Simulation summary

| Crystal | Case | Theory | Shortest Mo-Cl distance (center to ligand) [Å] | Longest Mo-Cl distance (center to ligand) [Å] | Mo-N distance [Å] | Smallest Cl-Mo-Cl angle [degrees] | Largest Cl-Mo-Cl angle [degrees] | Smallest Cl-Mo-N angle [degrees] |
|---|---|---|---|---|---|---|---|---|
| gaseous MoCl5(hmds) | name: (bis(trimethylsilyl)amido)pentachloromolybdenum | ωB97X-D3(BJ) | 2.280 | 2.369 | 1.831 | 79 | 161 | 83 |